Computed values

Within DFT (r2SCAN), CuInSn2O6 (space group R3) (uniaxially strained by +2% along [11-20], zero transverse strain) (remark: doubtful: the average over energy may be far from the value at the Fermi level itself, and can even change the other way) is found to have an electronic DOS in a window of about ±0.2 eV centered on the Fermi energy of 0.698 states/eV per atom. PuSb (space group P4/mmm) was studied in OFR2, where its heat of formation equals -0.8 eV/atom. Experimentally, PuSb (Fm-3m) has a formation enthalpy of -150 kJ/mol, or -0.77732 eV/atom (298 K). Be4CdSe5 (space group P3m1) was studied in hybrid DFT (HSE06), where its heat of formation equals -0.8 eV/atom. MgAg2SiTe4 (space group I-42m) was studied in PET-OMAD-S (machine-learned potential), where its volume equals 31 Å^3/atom. Within BEEF-vdW, Fe3PdNi12 (space group P4/mmm) (remark: doubtful: it includes the strain energy of another functional's geometry) is found to have a heat of formation of 0.0 eV/atom. Co4Ga3Ge (space group R-3m) (on the lattice of Co4Ga3Sn) was studied in DFT (PBEsol), where its electronic DOS in a window of about ±0.2 eV centered on the Fermi energy equals 0.533 states/eV per atom, its spin polarization P close to the Fermi level equals 43.27 %, its shear modulus (VRH average) equals 54.26 GPa, its Young's modulus E in the Hill approximation equals 143.8 GPa, its second-order elastic constant C11 equals 227.2 GPa and its second-order elastic constant C12 equals 105.9 GPa. CaNi2Ga (space group P63/mmc) was studied in DFT (PBEsol) (remark: without LO-TO splitting), where its ω_max(Γ) equals 277 cm-1. Within DFT (r2SCAN), Hf2Ta3As4 (space group Cm) is found to have a heat of formation of -0.6 eV/atom.